Computed values

orthorhombic iridium silicide (IrSi) (Pnma, no. 62), vacancy-mediated palladium diffusion, Si-substitutional, in a pair with V_Si, axes chosen so that c > a > b by r2SCAN (remark: not checked against measurements; an upper bound; activation energies built on it missed their lab check) → migration barrier E_m (∥ [010]) 0.81 eV, upper bound on the migration barrier for three-dimensional diffusion 2.02 eV, highest transition-state energy among the impurity hops, referenced to the ground-state impurity–vacancy complex 0.25 eV
diffusion of the pair of substitutional Sb and a vacancy on Si sites along the (112)[1-10] symmetric tilt grain boundary in C11b WSi2 by r2SCAN (remark: not checked against measurements) → [1-10] migration barrier 3.24 eV, [11-1] migration barrier 4.41 eV, lowest activation energy for migration along the boundary minus that in the bulk 2.18 eV, migration barrier in the easiest direction minus the bulk's, plus the segregation energy -0.99 eV
tetragonal NbAl3 intermetallic (I4/mmm, no. 139), vacancy-mediated silicon diffusion, substituting for Al, as a complex with a vacant Al site by r2SCAN (remark: not checked against measurements; activation energies built on it missed their lab check) → in-plane migration barrier, (001) plane 1.25 eV, upper bound on the migration barrier for three-dimensional diffusion 1.45 eV, highest transition-state energy among the impurity hops, referenced to the ground-state impurity–vacancy complex 1.20 eV
hexagonal tantalum nitride (TaN) (P-62m, no. 189), migration of the gallium interstitial by RPBE on r2SCAN geometries (remark: not checked against measurements) → migration barrier E_m (∥ [001]) 2.96 eV, upper bound on the migration barrier for three-dimensional diffusion 3.06 eV, relative energy of the true interstitial configuration, referenced to the most stable configuration with the atom on a host site 1.73 eV, activation energy for migration as a true interstitial, with no stop on a host atom's site 1.23 eV
hexagonal molybdenum phosphide (MoP) (P-6m2, no. 187), vacancy-mediated rhodium diffusion, substituting for Mo, as a complex with a vacant Mo site by RPBE on r2SCAN geometries (remark: not checked against measurements; activation energies built on it missed their lab check) → in-plane migration barrier, (001) plane 3.67 eV, upper bound on the migration barrier for three-dimensional diffusion 5.01 eV, highest transition-state energy among the impurity hops, referenced to the ground-state impurity–vacancy complex 1.40 eV
Σ3 (112)[1-10] symmetric tilt grain-boundary diffusion of the substitutional Zn–vacancy pair, vacancy on Al sites, in CsCl-type IrAl by RPBE (remark: not checked against measurements) → [1-10] migration barrier 1.96 eV, [11-1] migration barrier 2.73 eV, lowest activation energy for migration along the boundary minus that in the bulk -0.32 eV, migration barrier in the easiest direction minus the bulk's, plus the segregation energy 0.03 eV
orthorhombic Si2N2O (Cmc2_1, no. 36), migration of the chromium interstitial, path: the lowest for long-range travel along one line, charge +2 by HSE06 (remark: not checked against measurements) → diffusion energy barrier 0.27 eV
cubic RhAl intermetallic (Pm-3m, no. 221), vacancy-mediated potassium diffusion, substituting for Rh, as a complex with a vacant Rh site by optB86b-vdW on r2SCAN geometries (remark: not checked against measurements; an upper bound; activation energies built on it missed their lab check) → barrier to long-range 3D migration 3.11 eV, highest transition-state energy among the impurity hops, referenced to the ground-state impurity–vacancy complex 0.62 eV
diffusion of the interstitial Cu along the Σ11 (113)[1-10] symmetric tilt grain boundary in rock-salt TiN by r2SCAN (remark: not checked against measurements) → [1-10] migration barrier 0.83 eV
diffusion of the interstitial C along the (011) twin boundary in C54 TiSi2, with a the shortest axis and c the longest by PBEsol (remark: not checked against measurements) → [100] migration barrier 1.08 eV, [01-1] migration barrier 1.05 eV, lowest activation energy for migration along the boundary minus that in the bulk 0.11 eV, migration barrier in the easiest direction minus the bulk's, plus the segregation energy -0.07 eV
orthorhombic nickel silicide (NiSi) (Pnma, no. 62), migration of the iridium interstitial, lattice constants ordered as b < a < c by optB86b-vdW on r2SCAN geometries (remark: not checked against measurements) → migration barrier E_m (∥ [010]) 3.04 eV, upper-bound migration barrier for diffusion in the (001) plane 3.36 eV, upper bound on the migration barrier for three-dimensional diffusion 3.38 eV, solution energy at the highest saddle point, relative to bulk Ir 3.35 eV, relative energy of the true interstitial configuration, referenced to the most stable configuration with the atom on a host site 1.96 eV, activation energy for migration as a true interstitial, with no stop on a host atom's site 1.58 eV
hexagonal niobium silicide (NbSi2) (P6_222, no. 180), migration of the cobalt interstitial by r2SCAN (remark: not checked against measurements) → migration barrier E_m (∥ [100]) 2.46 eV, barrier to long-range 3D migration 2.51 eV, solution energy at the highest saddle point, relative to bulk Co 3.61 eV
cubic tantalum carbide (TaC) (Fm-3m, no. 225), vacancy-mediated hafnium diffusion, substituting for Ta, as a complex with a vacant Ta site by optB86b-vdW on r2SCAN geometries (remark: not checked against measurements; activation energies built on it missed their lab check) → barrier to long-range 3D migration 5.55 eV, highest transition-state energy among the impurity hops, referenced to the ground-state impurity–vacancy complex 5.55 eV
Ta2C (P-3m1), Na migration by the vacancy mechanism, on Ta's site, paired with a vacancy of Ta by r2SCAN (remark: not checked against measurements; activation energies built on it missed their lab check) → in-plane migration barrier, (001) plane 4.13 eV, upper bound on the migration barrier for three-dimensional diffusion 6.83 eV, highest transition-state energy among the impurity hops, referenced to the ground-state impurity–vacancy complex 2.62 eV
cubic niobium carbide (NbC) (Fm-3m, no. 225), migration of the lithium interstitial by optB86b-vdW on r2SCAN geometries (remark: not checked against measurements) → barrier to long-range 3D migration 1.67 eV, solution energy at the highest saddle point, relative to bulk Li 5.49 eV
TiAlN2 (I41/amd), Ir migration by the vacancy mechanism, an ordered alloy, on N's site, paired with a vacancy of N by optB86b-vdW on r2SCAN geometries (remark: not checked against measurements; activation energies built on it missed their lab check) → barrier to long-range 3D migration 3.60 eV, highest transition-state energy among the impurity hops, referenced to the ground-state impurity–vacancy complex 1.16 eV